{"compound": "FeCl2(10-14)", "system": "reaction Fe(CH3CN)* + CH3CN(g) → Fe(CH3CN)2* at a top Fe atom (originally bonded to 5 Cl), 1.50 nm² cell", "method": "RPBE//r2SCAN+rVV10", "remark": "not checked against measurements; its electronic state is in doubt", "reaction energy of the ligand's uptake [eV]": -0.18}
{"compound": "α-AlF3(11-20)", "system": "reaction Al(C2H5)* + F* + Zn(C2H5)2(g) → Al(C2H5)2* + ZnF(C2H5)(g) at a top Al atom (originally bonded to 5 F), 1.39 nm² cell", "method": "HSE06-D3(BJ)//r2SCAN+rVV10", "remark": "not checked against measurements; a state may be metastable", "reaction energy of the ligand's uptake [eV]": 2.09}
{"compound": "bare CaO(100)", "system": "reaction CaCl2* + pyridine(g) → CaCl2(py)* (py = pyridine) at a top Ca atom (originally bonded to 5 O), 1.37 nm² cell", "method": "HSE06-D3(BJ)//r2SCAN+rVV10", "remark": "not checked against measurements; a state may be metastable", "reaction energy of the ligand's uptake [eV]": -0.98}
{"compound": "CdF2 surface with (111) orientation", "system": "reaction Cd* + F* + HCOOH(g) → Cd(HCOO)* + HF(g) at a top Cd atom (originally bonded to 7 F), 1.50 nm² supercell", "method": "rev-vdW-DF2//r2SCAN+rVV10", "remark": "not checked against measurements; a state may be metastable", "reaction energy of the ligand's uptake [eV]": -0.19}
{"compound": "ZnF2 surface with (101) orientation", "system": "reaction Zn* + F* + Sn(acac)2(g) → Zn(acac)* + SnF(acac)(g) at a top Zn atom (originally bonded to 5 F), 1.32 nm² supercell", "method": "HSE06-D3(BJ)//r2SCAN+rVV10", "remark": "not checked against measurements", "reaction energy of the ligand's uptake [eV]": -0.71}
{"compound": "HfF4 surface with (100) orientation", "system": "reaction Hf* + F* + Hdmae(g) → Hf(dmae)* + HF(g) (dmae = 2-dimethylaminoethoxide) at a top Hf atom (originally bonded to 6 F), 1.52 nm² supercell", "method": "ωB97M-V//r2SCAN+rVV10", "remark": "not checked against measurements", "reaction energy of the ligand's uptake [eV]": -1.28}
{"compound": "HfF4 surface with (100) orientation", "system": "reaction Hf(CH3CN)* + CH3CN(g) → Hf(CH3CN)2* at a top Hf atom (originally bonded to 6 F), 1.52 nm² supercell", "method": "ωB97M-V//r2SCAN+rVV10", "remark": "not checked against measurements; a state may be metastable", "reaction energy of the ligand's uptake [eV]": -1.06}
{"compound": "adsorbate-free Y2O3(111) (bixbyite)", "system": "reaction Y(CH3COO)2* + CH3COOH(g) → Y(CH3COO)3* + H* (on O) at a top Y atom (originally bonded to 5 O), 1.94 nm² supercell", "method": "HSE06-D3(BJ)//r2SCAN+rVV10", "remark": "not checked against measurements; a state may be metastable", "reaction energy of the ligand's uptake [eV]": -2.64}